monoclinic ZrO2, La–La defect pair (La_Zr–La_Zr), charge -1, spin 1/2, about C1 symmetry, nucleus: Zr with 7 O at 2.07 to 2.20 Å, 2.18 Å from the atom with the most spin
functional: r2SCAN on HSE06 geometries
remark: this charge is never the stable one; the sign means little, as η is near 1
quadrupole coupling eQVzz/h of ⁹¹Zr: -26.5 MHz